Simulation summary

polar Pca2_1 ZrO2(001) slab between the Ti faces of two TiN(111) electrodes shorted together, 8 cation planes thick, rock-salt TiN strained to fit the film, abrupt single-domain model, polarization counted from cubic fluorite, with 1/2 O removed and 1/2 F added for each outermost cation at its top interface, polarized away from the top interface / RPBE on r²SCAN+rVV10 geometries (remark: the same calculation in HSE06 missed its lab check; a band edge is near the Fermi level in r2SCAN+rVV10, so carriers may spill into the film; electrons in the film probably pin an interface's barrier) / electron barrier height for polarization directed away from the interface: 0.66 eV / E_C − E_F at the interface that the polarisation points towards: 0.21 eV / hole barrier Φ_h at the interface with negative bound polarization charge: 3.31 eV / hole barrier height for polarization directed toward the interface: 3.76 eV